Simulation summary

compound  case  method  remark  lattice thermal conductivity suppression (1 − κL/κL,0) at 300 K [%]  additional thermal resistivity at 300 K [m K/kW]
4H-SiC  Zn at the C position, 4H polytype, hexagonal (h) C site, charge -1, 1 unpaired electron, no free-carrier scattering, 1e20 defects/cm³, averaged over directions  r2SCAN + T-matrix and Boltzmann transport  this method missed its lab check on dopants that give free carriers; the defect's scattering is probably a little low; leaves out scattering by the defect's spin or reorientation; rough, as its electronic state depends on the k-points  72  6.1